Calculated properties

A free-standing 1.04 nm diameter [110] nanowire of TaC in Fm-3m, no. 225 (longitudinal transport at 300 K, one 24-atom Ta12C12 unit per period) was studied in RPBE on rescaled r2SCAN geometries (remark: not checked against measurements), where its ballistic Landauer conductance equals 6.07 G₀, its conductance per unit cross-section in the ballistic limit equals 0.548 ×10¹⁵ S/m², its ballistic conductance per unit area relative to bulk equals 0.518 and its conductivity ratio σ/σ_bulk assuming equal, constant relaxation times equals 0.200.

A Ti atom occupying an Al lattice site (Ti_Al) in wurtzite AlN (charge state -1, 2 unpaired electrons, free-carrier scattering neglected, defect concentration 1 × 10²⁰ cm⁻³) was studied in PBEsol (partly with r2SCAN force constants) + T-matrix and Boltzmann transport (remark: the same calculation in r2SCAN missed its lab check on dopants that give free carriers; the defect's scattering is probably a little low; leaves out scattering by the defect's spin or reorientation), where its κ_lat perpendicular to c at 300 K equals 149 W/(m·K) and its phonon thermal conductivity parallel to the c-axis at T = 300 K equals 134 W/(m·K).

AB-type thermal ALD of Rh on Rh(100) (A = [RhCl(CO)2]2, B = B2H6) (doses: 10 Pa for 2 s then 100 Pa for 10 s, with 5 s purges) was studied in a mean-field microkinetic model on RPBE//rev-vdW-DF2 (worse than guessing on published processes) (remark: this model missed its lab check; the model has no sink for the precursor's carbon, so any that stays limits growth; saturation is unsure, as dense layers rebuild the surface), where its ALD window lower temperature limit, 50–400 °C scan equals 50 °C.

Within RPBE//rev-vdW-DF2, the reaction Al(C2H5)(acac)* → Al(C2H5)* + acac* on Al-terminated Ni2Al3(10-11) (acac: acetylacetonate) (remark: this method puts whole depositions too far uphill) is found to have a ΔE of reaction with adsorbates at infinite separation of 0.14 eV.

Within r2SCAN+rVV10, the band of the C-H stretch of CH3 bonded to Al and Mo (the lower in wavenumber of 2 such; one mode per cell) at the reacting site after the step AlMe3 → AlMe2* + Me* on Mo(110) (clean) (1.1 nm² surface cell) (remark: the product may have lower forms) is found to have an average length of the bonds undergoing the stretching vibration of 1.120 Å and a longitudinal Cartesian force constant between the bonded atoms of 23.5 eV/Å².

A C atom (in C2H2; bonded to H and C, and to Si of the surface) of reacted C2H2 (inserted into a surface Ge-Si bond) on (2×1)-reconstructed Si0.5Ge0.5(100) with each dimer atom capped by a single H (coverage = 0.82/nm2) was studied in r2SCAN on r2SCAN+rVV10 geometries (remark: one random arrangement of the alloy; other products may be lower; less sure, as electrons probably drifted into a level that the hole pulls down), where its q_Bader(C) with the core hole (hole charge included) equals -1.48 e and its Bader electrons gained by the adsorbate upon core-hole creation (overestimates the charge transfer) equals 0.56.

The Sc–B complex (Sc_Si–B_C) in 4H-SiC in P63mc, no. 186 (most stable geometry for each charge state) was studied in r2SCAN (remark: the pair may not be bound; not checked against measurements), where its Ω_rel for q = -2 with EF at the valence-band maximum equals 14.6 Å3, its relaxation volume in charge state -2 with the Fermi level at the conduction band minimum equals 13.9 Å3, its biaxial strain coefficient of the formation energy ((001) plane, tensile strain positive) in charge state -2, Fermi energy at the valence-band maximum equals -418 meV/% and its strain derivative of the defect formation energy under uniaxial tension along [100], charge state -2, Fermi level at the VBM equals -167 meV/%.

Within HSE06, a missing As atom with added F near the Al2O3-on-Ga-terminated-GaAs(001) interface (1.7 Å into GaAs from interface 1 (cation-terminated top (001) face of GaAs, in contact with Al2O3)) (remark: one site in one model; its depth differs with its charge) is found to have a net magnetic moment (spin only) in charge state -2 of 0.00 μB, a F–Ga bond length, the shortest bond of the F atom, in charge state -2 of 1.799 Å and an IAO partial charge on F (charge state -2) of -0.54 e.

Within harmonic transition-state theory on RPBE//rev-vdW-DF2, the reaction HCl* → Cl* + H* on Al-terminated RuAl(100) precovered with 5.6 Cl per nm² (supercell area of 1.07 nm²) (remark: the search may have missed a lower arrangement of the layer) is found to have a log10 of the reverse rate constant in s⁻¹ at 300 °C, per site at unit coverages of 1.4.

An In atom (bonded to 5 O and 1 H; to 5 O without the defect; 2.29 Å from the defect) at interstitial H (charge -1; as H on metal; nearest metals Ga at 1.5 Å, In at 2.3 Å, Ga at 3.2 Å, In at 3.3 Å and Ga at 3.3 Å) in amorphous InGaO_x (In/Ga = 1/1) was studied in r2SCAN (remark: not checked against measurements; a learned potential made the glass; usually not the lowest form at this charge; without the cell's charged background, about 0.2 eV higher per unit of positive charge; with the core hole its sign may differ), where its initial-state ΔBE(In 1s) vs. the In mean in the defect-free film equals 0.37 eV and its initial-state In 1s core-level binding energy shift relative to the same atom in the defect-free structure equals -0.14 eV.

Within rev-vdW-DF2, the band of the bend of OH bonded to Si (mixed with the Si-O stretch of O bonded to Hf and Si; the higher in wavenumber of 2 such; one mode per cell) at the reacting site before the step O-Hf(C5H5)(OH)2* + H2O → O-Hf(OH)3* + CpH (earlier: HfCp(NMe2)3 binds at O-H and loses NMe2 as HNMe2, then H2O replaces the grafted group's NMe2 with OH, releasing HNMe2 (twice)) on (101) surface of α-cristobalite SiO2 with 4.9 Q³ silanols/nm² (1.6 nm² surface cell) (remark: such values missed their lab check in r2SCAN+rVV10) is found to have a ν̃_harm of 1072 1/cm.

B2H6 adsorbed on bare Al(111) (coverage 0.91 per nm², intact) was studied in vdW-DF2 (remark: the same calculation in r2SCAN+rVV10 missed its lab check), where its ΔE_ads (negative means binding) equals -0.22 eV.

F substituting for the O of an O dangling bond backed by a single Si, near the a-SiO2/monolayer MoS2 interface (3.4 angstroms inside the SiO2 (amorphous) from interface 2) was studied in HISS (remark: one site in one model; not checked against measurements), where its passivation reaction energy (negative if exothermic) exchanging atoms with F2 molecules and O2 molecules (Fermi level at mid-gap of monolayer MoS2) equals -3.87 eV.

A free-standing 1.25 nm thick (110) film of PtAl2 in Fm-3m (6 atomic layers) was studied in PBEsol on rescaled r2SCAN geometries (remark: not checked against measurements), where its energy ΔE above the bulk crystalline phase (T = 0 K) equals 0.259 eV per atom and its excess energy normalized by the nominal surface area at 0 K equals 1.52 J m⁻².

Te on O's site in bixbyite In2O3 in Ia-3 (net spin 0 μB at charge +4 and 1 μB at charge +3) was studied in HISS (remark: it has rearranged away from the named sites; one charge is never the lowest (negative U); from an extrapolated curve; such barriers missed their lab check, and real ones can be far lower), where its classical e⁻ capture barrier (CCD curve crossing, q_initial = +4) equals 0.03 eV and its non-radiative electron-capture barrier by Marcus theory, starting from charge state +4 equals 0.03 eV.

the TiN/Al0.67Sc0.33N/TiN stack in short circuit ((0001)-oriented wurtzite film, Ti-terminated (111) electrodes) (8 cation planes thick, ordered alloy with zigzag chains of the rarer cation, rock-salt TiN strained to fit the film, abrupt single-domain model, with Ru in place of the metal of the electrode's first plane at its top interface, polarized toward the top interface, planes counted from the interface that the polarization points away from) was studied in r2SCAN+rVV10 (remark: not checked against measurements; the electrode is strained by up to 5.6%), where its DOS at the Fermi level in cation layer 1 equals 0.091 per eV per cation, its DOS at the Fermi level in cation layer 2 equals 0.011 per eV per cation, its DOS at the Fermi level in cation layer 3 equals 0.0013 per eV per cation, its DOS at the Fermi level in cation layer 4 equals 0.00014 per eV per cation, its DOS at the Fermi level in cation layer 5 equals 0.00011 per eV per cation and its DOS at the Fermi level in cation layer 6 equals 0.00025 per eV per cation.

a single Ta adatom at a close-packed step of Ir(100) was studied in PBEsol (remark: the same calculation in r2SCAN+rVV10 missed its lab check on metal adatoms), where its adatom adsorption energy at the lower step edge, referenced to the isolated atom (negative if bound) equals -10.460 eV.

The Y–W complex (Y_Hf–W_Hf) in ordered Hf0.5Zr0.5O2 in Pc, no. 7 (polar orthorhombic phase, Hf and Zr in alternate (001) planes, charge +1, atom: Y with 7 O at 2.15 to 2.40 Å, part of the defect) was studied in r2SCAN ΔSCF (remark: such values missed their lab check, which had only other elements), where its Y 3d core-level shift with respect to Y_Hf in the -1 charge state equals 0.42 eV, its Y 3d initial-state CLS vs. Y_Hf (q = -1) equals 0.42 eV and its final-state screening term in ΔEB(Y 3d) relative to Y_Hf(q = -1) equals 0.00 eV.

Within PBEsol on HSE06 geometries, the Ti–N complex (Ti_Hf–N_O) in ferroelectric orthorhombic HfO2 (charge 0, spin 1/2, on the O site with 3 Hf at a mean 2.10 Å, about C1 symmetry, nucleus: Ti with 1 N at 1.94 Å and 6 O at 2.03 to 2.28 Å, part of the defect, 1.94 Å from the atom with the most spin) (remark: transition-metal guests' couplings missed their lab check; this charge is never the stable one; the electron may be partly the host's own) is found to have an isotropic hyperfine parameter a for ⁴⁷Ti of 3.56 MHz and an axial component of the ⁴⁷Ti hyperfine tensor, (A∥ − a_iso)/2 of 0.49 MHz.

The Zn–Ge complex (Zn_Ga–Ge_Ga) in β-Ga2O3 (charge 0, on the Ga site with 4 O at 1.84 to 1.87 Å, atom: Ge with 4 O at 1.74 to 1.79 Å, part of the defect) was studied in HSE06 ΔSCF on r2SCAN geometries (remark: such values missed their lab check), where its Ge 2p core-level shift with respect to Ge_Ga in the +1 charge state equals -0.53 eV.

Within r2SCAN+rVV10, a shorted PbTiO3-based FeCAP (P4mm phase, (001) orientation) with Pt(001) electrodes (17 cation planes, TiO2-terminated, fcc Pt strained to the film, abrupt single-domain model, Al in place of all the outermost cations at the top interface, polarized toward the top interface, planes counted from the interface the polarization points away from) (remark: not checked against measurements) is found to have an average cation charge from Bader analysis in cation layer 1 of 2.23 e, an average cation charge from Bader analysis in cation layer 2 of 1.44 e, an average cation charge from Bader analysis in cation layer 3 of 2.30 e, an average cation charge from Bader analysis in cation layer 4 of 1.43 e, an average cation charge from Bader analysis in cation layer 5 of 2.30 e and an average cation charge from Bader analysis in cation layer 6 of 1.43 e.

L1₂ Al3Sc Σ3 (112)[1-10] symmetric tilt grain boundary with Co replacing Sc (1.22 solute atoms/nm²) was studied in r2SCAN + Landauer transport (remark: this method missed its lab check on pure metals' clean boundaries; what a magnetic solute adds depends strongly on the functional; the functionals differ on the solute's moment; may not be converged), where its spin-up RA product equals 3.95 fΩ m² and its spin-down specific resistance equals 3.98 fΩ m².

the metathesis reaction ReF6 + Zn(C2H5)2 → Re(C2H5)F5 + Zn(C2H5)F in the gas phase was studied in transition-state theory with Eckart tunneling on r2SCAN-D4//ωB97X-D3(BJ) (remark: not checked against measurements; strong spin-orbit coupling is left out), where its log10 of the bimolecular rate constant in cm³/(molecule·s) at 100 °C (high-pressure limit) equals -19.4, its log10 of the bimolecular rate constant in cm³/(molecule·s) at 200 °C (high-pressure limit) equals -18.6, its log10 of the bimolecular rate constant in cm³/(molecule·s) at 300 °C (high-pressure limit) equals -18.0 and its log10 of the bimolecular rate constant in cm³/(molecule·s) at 400 °C (high-pressure limit) equals -17.6.

Within RPBE//r2SCAN+rVV10, the etch step (*NH)2(*O)Si(OH) + HF(g) + HF(g) → (*NH)(*O)SiF(OH) + *NH2 + HF(g) (HF breaking the Si-N back bond, with a second HF as the proton's relay) on amorphous Si2N2O with 1.7 NH2, 3.4 OH and 3.4 NH per nm² (at the Si that starts bonded to O at 1.62, O at 1.66, N at 1.70 and N at 1.73 Å, whose 1.73 Å bond breaks, 1.18 nm² cell) (remark: not checked against measurements; its edge-sharing tetrahedra may be unusually reactive; one patch of a glass that a learned potential made; one site of one small amorphous model; the surface is metastable, as it has a lower form) is found to have a relative energy of the separated products (separated reactants = 0) of -0.55 eV, a reaction energy ΔEr (free reactants to adsorbed products, desorption excluded) of -0.84 eV and a desorption energy E_des of the volatile product of 0.29 eV.

Within RPBE on r2SCAN geometries, a vanadium interstitial defect in IrO2 in P42/mnm, no. 136 (remark: not checked against measurements) is found to have a dissolution energy of V, referenced to bulk V of -0.03 eV.

A W interstitial defect (W_i) in ordered Ga0.75Al0.25P in P-43m, no. 215 (alloy with an ordered atomic arrangement) was studied in DD-RSH-CAM (remark: a lower state may be missing; spin-orbit coupling matters here, and is left out; less sure for a partly filled d or f shell; this method missed its lab check), where its double donor level (2+/+) above Ev equals 0.67 eV, its double donor level (2+/+) below Ec equals 1.70 eV, its donor level (+/0) above Ev equals 1.23 eV and its donor level (+/0) below Ec equals 1.14 eV.

The etch reaction ZrF4(s) + CH3COOH(g) → ZrF3(CH3COO)(g) + HF(g) of ZrF4 (bulk) in C2/c was studied in ωB97M-V//r2SCAN+rVV10 (remark: only r2SCAN+rVV10 has a lab check's verdict), where its energy change of the overall reaction per etched atom equals 2.71 eV.

Within HSE06 band edges on the r2SCAN+rVV10 line-up, a shorted capacitor of wurtzite Al0.67Sc0.33N (0001) between Mo(110) electrodes (8 cation planes thick, ordered alloy with zigzag chains of the rarer cation, bcc Mo strained to fit the film, abrupt single-domain model, with Ru in place of the metal of the electrode's first plane at its top interface, polarized away from the top interface) (remark: this method missed its lab check; an electrode reconstructed) is found to have an electron barrier height for polarization directed away from the interface of 1.93 eV, an electron barrier height for polarization directed toward the interface of 1.70 eV, a Φp (P pointing away from the interface) of 2.24 eV and a hole Schottky barrier height with polarization pointing toward the interface of 2.47 eV.

Within harmonic transition-state theory on rev-vdW-DF2, the fragmentation of surface-bound SiFN(CH3)2 into N(CH3)2 and SiF adsorbates on ZrSi2(021) (Si as the terminating layer, unit cell edges c < a < b) (remark: this method missed its lab check on barriers) is found to have a log10(kf/s⁻¹) at 200 °C of 7.4, a log10(kf/s⁻¹) at 300 °C of 8.4, a log10(kf/s⁻¹) at 400 °C of 9.0 and a log10 of the reverse rate constant in s⁻¹ at 300 °C, per site at unit coverages of 2.4.

Within HSE06-D3(BJ)//r2SCAN+rVV10, the reaction Zn(C2H5)2(g) → ZnC2H5* + C2H5* (dissociative adsorption; ZnC2H5 goes to the P atom and C2H5 to the Ga atom) at the two atoms of one dimer (bare Ga and bare P) on clean GaP(001)-(2×4) mixed-dimer reconstruction (cell area 2.36 nm²) (remark: its k-points omit Γ, so the gap may be too wide) is found to have a calculated thin-slab Eg including surface states prior to reaction of 1.94 eV, a highest occupied level of the slab relative to the vacuum level before the reaction of -5.05 eV, a slab ε_LUMO referenced to the vacuum level (before reaction) of -3.12 eV and a calculated final-state thin-slab band gap (products adsorbed, surface states included) of 1.94 eV.

gaseous Bi2Br6 in the saturated vapor over solid BiBr3 (layered C2/m structure, 2 f.u. per primitive cell) was studied in r2SCAN-D4//rev-vdW-DF2 (remark: the same calculation in rev-vdW-DF2 missed its lab check on differences between like compounds; melting and decomposition are ignored), where its mole fraction x at the 1 Torr vapor-pressure temperature equals 2.1e-05.

gaseous RhI4 (name: rhodium tetraiodide) was studied in G0W0@ωB97X-D3(BJ)//ωB97X-D3(BJ) (remark: not checked against measurements), where its EB of occupied level 25 (numbered from the HOMO, degenerate levels grouped) equals 21.7 eV.